{"formula": "Si6CN7", "sg": "Pm", "case": "close pair", "xc": "r2SCAN", "remark": "doubtful: it includes the strain energy of another functional's geometry", "pair binding energy (negative = bound) [eV]": -0.090}
{"formula": "Al6As2GeInP6", "sg": "P1", "case": "well-separated dopants", "xc": "PBE", "pair binding energy (negative = bound) [eV]": -0.082}
{"formula": "BC15", "case": "2D sheet, near pair", "xc": "Tersoff (force field)", "pair binding energy (negative = bound) [eV]": 1.402}
{"formula": "N7OSi6", "sg": "Pm", "case": "mid pair", "xc": "PBE", "remark": "doubtful: it includes the strain energy of another functional's geometry", "pair binding energy (negative = bound) [eV]": -1.562}
{"formula": "C7NSi8", "sg": "P-4m2", "case": "well-separated dopants", "xc": "PET-OMat-S+D3(BJ) (machine-learned potential)", "pair binding energy (negative = bound) [eV]": 1.014}
{"formula": "In2N7SSc2Y4", "sg": "Imm2", "case": "well-separated dopants", "xc": "AM05", "remark": "doubtful: it includes the strain energy of another functional's geometry", "pair binding energy (negative = bound) [eV]": 0.168}
{"formula": "Ge2AlSi13", "sg": "P1", "case": "close pair", "xc": "PBEsol", "pair binding energy (negative = bound) [eV]": 0.027}
{"formula": "Hf2Sn6PS15", "sg": "Cm", "case": "far pair", "xc": "SevenNet-l3i5+D3(BJ) (machine-learned potential)", "pair binding energy (negative = bound) [eV]": 0.271}
{"formula": "Sn6Al2Si13Ge21", "sg": "P1", "case": "far pair", "xc": "AM05", "remark": "doubtful: it includes the strain energy of another functional's geometry", "pair binding energy (negative = bound) [eV]": 0.280}
{"formula": "AlAs5Ga5Si", "sg": "R3", "case": "near pair", "xc": "SevenNet-l3i5 (machine-learned potential)", "pair binding energy (negative = bound) [eV]": -0.206}
{"formula": "W9Ge6Si10Sb2", "sg": "Cm", "case": "close pair", "xc": "PET-MAD-S 1.6 (machine-learned potential)", "pair binding energy (negative = bound) [eV]": -0.194}
{"formula": "Ge3Si12P", "sg": "P1", "case": "far pair", "xc": "r2SCAN", "remark": "doubtful", "pair binding energy (negative = bound) [eV]": -0.020}